{"compound": "LaCoNiP2", "system": "(100) film, about 8 Å thick, with Sc for the outermost La", "method": "HSE", "work function φ [eV]": 4.54}